DFT results

compound & symmetry & system & theory & d_min(N-Mo) [angstrom] \\
\hline
cubic molybdenum (Mo) & Im-3m, no. 229 & Si_Mo-N_i pair, 108-site supercell, 3.53 Å apart, sharing 2 host neighbours, N beside 6 Mo & r2SCAN & 1.94 \\